DFT results

r²SCAN with HSE06 band edges gives a selenium substitutional on oxygen in rhombohedral BTO (R3m) (remark: the host's gap is unsure) a (4+/2+) charge transition level above the VBM of 1.28 eV, a (4+/2+) charge transition level below the CBM of 2.67 eV, a (2+/0) charge transition level above the VBM of 1.58 eV and a (2+/0) charge transition level below the CBM of 2.38 eV.

r2SCAN gives Al segregated at the Σ7 (321)[-111] symmetric tilt grain boundary in fcc Ir (Ir substitutional site, 3.5 Å off the boundary plane, 1 solute/0.83 nm²) (remark: this method missed its lab check) a solute segregation energy, referenced to a substitutional site in bulk Ir (negative values favour segregation) of -0.02 eV.

r2SCAN gives amorphous Ru50Ti50 with one Ti atom replaced by Bi (avg. over sites) (remark: not checked against measurements; a learned potential made the glass; only 1 site gave a value) a substitutional defect formation energy (bulk Bi and bulk Ti reservoirs) of 2.02 eV.

HSE06 gives a calcium substitutional on indium in ordered In0.25Al0.75P (P-43m) (atomically ordered alloy) (remark: not converged with the cell's size; a lower state may be missing; the host's gap may be too narrow; not checked against measurements) a (0/−) charge transition level above the VBM of 0.39 eV and a (0/−) charge transition level below the CBM of 2.01 eV.

HSE06 (partly with r²SCAN force constants) + T-matrix and Boltzmann transport gives an arsenic substitutional on silicon in beta-silicon nitride (q = -3, As relaxed off-site to a vacancy–interstitial-like geometry, no electron–phonon scattering, isotropic average) (remark: the same calculation in r2SCAN missed its lab check on dopants that give free carriers; the defect's scattering is probably a little low; this method makes the pure crystal's conductivity far too high; a defect's relative effect may be much too large) a defect concentration for a 10% reduction in lattice thermal conductivity at room temperature of 2.3e+18 cm^-3 and a defect concentration for a 50% reduction in lattice thermal conductivity at room temperature of 2.9e+19 cm^-3.

LDA gives a bilayer of H-WSeTe (Te-W-Se from the bottom) on H-WSeTe (Se-W-Te from the bottom) in AbA BcB stacking (stacking written from the bottom layer up, anion sites capitalized) (remark: not checked against measurements) a vertical separation between the closest atomic planes of neighboring layers of 3.471 Å, an electrostatic potential step Δφ across the slab (vacuum above minus below) of -35.8 mV, a rigid-layer shear mode frequency of 14.9 cm-1, a rigid-layer breathing mode frequency of 22.5 cm-1, a splitting between the two highest valence bands at K of 63 meV and a mean on-site electrostatic potential of the top layer with respect to that of the bottom layer of -31.0 mV.

PBEsol on rescaled r²SCAN geometries gives a free-standing 0.68 nm thick (112) film of NbAs (I41md) (6 atomic layers, unlike faces with the top one Nb-terminated, with 3.2 H atoms/nm² adsorbed in an ordered layer on the top face, 300 K, current along [11-1]) (remark: not checked against measurements; functionals differ widely on its moments) a G_ball/W (ΔEF = -0.2 eV) of 1.43 G₀/nm, a G_ball/W (ΔEF = -0.1 eV) of 2.57 G₀/nm, a G_ball/W (ΔEF = +0.1 eV) of 2.72 G₀/nm and a G_ball/W (ΔEF = +0.2 eV) of 2.07 G₀/nm.

r²SCAN on HSE06 geometries predicts that a lithium substitutional on zinc paired with a lithium substitutional on zinc in InGaZnO4 (IGZO) (P2/m) (Ga and Zn ordered in rows, charge -1, spin 1/2, about Cs symmetry, nucleus: O with 1 Li at 1.95 Å and 3 In at 2.12 to 2.14 Å, 2.87 Å from the atom with the most spin, mean of 2 alike) (remark: in a test radical the isotropic part was over 25% off the all-electron value) has an isotropic ¹⁷O hyperfine constant A_iso of -5.92 MHz and a ¹⁷O anisotropic HFCC A_aniso (A∥ = A_iso + 2A_aniso) of -5.58 MHz.